DFT results

We ran HSE on AlCTi2 (No. 166) and found that its electronic density of states near the Fermi level (within about 0.2 eV) is 0.224 states/eV per atom and its mean Fermi speed is 5.972 10⁵ m/s.
We ran HSE12+SOC on GaLa2Y (No. 123) (remark: doubtful) and found that its electronic density of states near the Fermi level (within about 0.2 eV) is 0.663 states/eV per atom.
When MgNZr2 (No. 166) is calculated with LDA, the electronic density of states near the Fermi level (within about 0.2 eV) is 0.789 states/eV per atom and the mean Fermi speed is 2.840 10⁵ m/s.
When B4MoNbW2 (No. 38) is calculated with HSE, the electronic density of states near the Fermi level (within about 0.2 eV) is 0.287 states/eV per atom.
We ran HSE on Cu5Si (Cmmm) and found that its electronic density of states near the Fermi level (within about 0.2 eV) is 0.229 states/eV per atom.
We ran GGA-PBEsol on Nb7Pt (No. 139) (at the lattice parameters of V7Pt) and found that its electronic density of states near the Fermi level (within about 0.2 eV) is 0.650 states/eV per atom.
We ran HSE on ordered Zr0.5Ti1.5OS (No. 156) (at the lattice parameters of ZrTi3C2S2) and found that its electronic density of states near the Fermi level (within about 0.2 eV) is 0.515 states/eV per atom.
We ran GGA-PBEsol on La4Zr (No. 166) (external pressure of 2 GPa) and found that its electronic density of states near the Fermi level (within about 0.2 eV) is 1.510 states/eV per atom.
We ran PBEsol+SOC on Cu3Si (No. 221) and found that its electronic density of states near the Fermi level (within about 0.2 eV) is 0.291 states/eV per atom and its mean Fermi speed is 9.626 10⁵ m/s.
When RhRu6Ti (No. 225) is calculated with HISS, the electronic density of states near the Fermi level (within about 0.2 eV) is 0.836 states/eV per atom.
When NiSbTe (Pmn21) is calculated with HSEsol, the electronic density of states near the Fermi level (within about 0.2 eV) is 0.408 states/eV per atom.
We ran optB88-vdW on Sb2SnSrZn (No. 36) and found that its electronic density of states near the Fermi level (within about 0.2 eV) is 0.186 states/eV per atom.
When Ba2CuNTi (No. 123) is calculated with GGA-PBEsol, the electronic density of states near the Fermi level (within about 0.2 eV) is 0.865 states/eV per atom, the arithmetic mean of the Voigt and Reuss shear moduli is 24.96 GPa, the modulus of elasticity (Hill average) is 63.95 GPa, the C11 is 84.90 GPa, the C12 is 10.95 GPa and the C13 is 19.10 GPa.
We ran HISS on PdSb3Zr2 (No. 115) and found that its electronic density of states near the Fermi level (within about 0.2 eV) is 0.334 states/eV per atom.
When VWNbRu (F-43m) (on the lattice of VWMoRu) is calculated with GGA-PBEsol, the electronic density of states near the Fermi level (within about 0.2 eV) is 0.666 states/eV per atom.
We ran GGA-PBEsol on MnRh2Sb (No. 225) (at the lattice parameters of MnCo2Sb) and found that its electronic density of states near the Fermi level (within about 0.2 eV) is 0.931 states/eV per atom, its mean Fermi speed is 2.863 10⁵ m/s, its electron spin polarization in an energy window around E_F is -41.54 % and its largest local spin magnetic moment μ_spin is 3.563 Bohr magnetons.